DFT results

Calculations on the (010) surface of Pd2Cu3Ga8 [Cmmm] (6.1 Å film) with r²SCAN+SOC (remark: doubtful: it includes the strain energy of another functional's geometry) yield a surface formation energy of 1.24 J/m^2.
With r²SCAN+rVV10, we obtain for the (100) surface of RhNiP [P4/nmm] (6.9 Å film) a surface formation energy of 2.20 J/m^2.
Calculations on Bi2Se2Te (100) [Immm] (8.5 Å thick film) with CHGNet 0.3.0 (machine-learned potential) yield a surface formation energy of 0.17 J/m^2.
With DFT-LDA, we obtain for L12 AgCu3 (111) [Pm-3m] (8.6 Å thick film) (remark: doubtful: it includes the strain energy of another functional's geometry) a surface formation energy of 1.49 J/m^2.
Calculations on Ba5Mg (110) [P4/mmm] (12.3 Å thick film) with r2SCAN meta-GGA yield a surface formation energy of 0.33 J/m^2.
Calculations on Cu2HfSSe2 (001) [C2/m] (6.6 Å thick film) with HSE06 hybrid DFT yield a surface formation energy of 0.30 J/m^2.
Calculations on cadmium(II) sulfide (11-20) [R3m] (4.1 Å thick film) with SevenNet-0 (machine-learned potential) yield a surface formation energy of 0.28 J/m^2.
Calculations on Ru2CoNi2Al5 (110) [P4/mmm] (6.2 Å thick film) with HSE06 hybrid DFT (remark: doubtful: it includes the strain energy of another functional's geometry) yield a surface formation energy of 2.11 J/m^2.